Simulation summary

CaPtAs in P63/mmc / DFT (r2SCAN) / density ρ: 8.01 g/cm³ / formation energy ΔE$_{cp}$ relative to the most competing phases: 24 meV per atom / cohesive energy E$_c$: 4.67 eV per atom / density of states at the Fermi energy: 0.68 per eV per atom
Y$_2$C electride in R-3m / r2SCAN+rVV10 / density ρ: 4.58 g/cm³ / formation energy ΔE$_{cp}$ relative to the most competing phases: -66 meV per atom / cohesive energy E$_c$: 5.89 eV per atom / density of states at the Fermi energy: 0.41 per eV per atom
cubic Rb$_2$GeBr$_6$ in Fm-3m / DFT (r2SCAN) / calculated E$_P$ at the smallest direct gap: 0.00 eV
monoclinic TaSeS in Pm / DFT (r2SCAN) / ΔH$_f$: -1.1 eV per atom
cubic RuTaP in F-43m / DFT (r2SCAN) / ΔH$_f$: -0.6 eV per atom
monoclinic Ag$_2$TmAsS$_4$ in P2 / r2SCAN+rVV10 / polar well depth: 23.9 meV per atom / polarisation reversal barrier: 23.9 meV per atom
trigonal In$_5$MoSe$_2$ in P-3m1 / r2SCAN+rVV10, from the Fermi surface / average unscreened plasma frequency: 5.34 eV
monoclinic Ga$_2$MgGe$_2$O$_8$ in P2$_1$/c / DFT (r2SCAN) / electron DOS mass: 0.36 m0 / effective electron mass m$_n$* in the direction of lowest mass: 0.34 m0 / maximum directional electron effective mass: 0.38 m0 / interband spacing to the next-higher band at the electron band edge: 2.69 eV / density of states effective mass of holes m$_{dh}$: 8.82 m0 / minimum eigenvalue of the hole effective-mass tensor: 4.39 m0
tetragonal IrHf$_2$Si$_2$ in P4/mbm / r2SCAN with the coupling to phonons / r2SCAN Sommerfeld coefficient: 6.37 mJ/(mol K²)
calcite-type AlBO$_3$ / DFT (r2SCAN) / volume-normalized sum of IR mode intensities from 770 to 1250 cm⁻¹: 0.00 km/mol per Å³
orthorhombic ordered Rb$_{0.75}$Na$_{0.25}$Ge in Cmcm / DFT (r2SCAN) / ΔH$_f$: -0.3 eV per atom
La2YBi3Te2 in I4/mmm / DFT-PBEsol / resistivity of a square wire of width 8 nm at 300 K: 44.1 uOhm cm
cubic Pt$_7$Sb in Fm-3m / DFT (r2SCAN) / density ρ: 19.40 g/cm³ / formation energy ΔE$_{cp}$ relative to the most competing phases: 34 meV per atom / cohesive energy E$_c$: 5.39 eV per atom / density of states at the Fermi energy: 1.17 per eV per atom
PbBiO2Cl in Cmcm / DFT (r2SCAN) / net spin moment: 0.0 μB/atom
hexagonal SnLaLi in P6$_3$mc / DFT (r2SCAN) / density ρ: 5.40 g/cm³ / formation energy ΔE$_{cp}$ relative to the most competing phases: -56 meV per atom / cohesive energy E$_c$: 3.71 eV per atom / density of states at the Fermi energy: 0.12 per eV per atom
MoSiP in C2/m / DFT (r2SCAN) / cell volume per atom: 15 Å^3/atom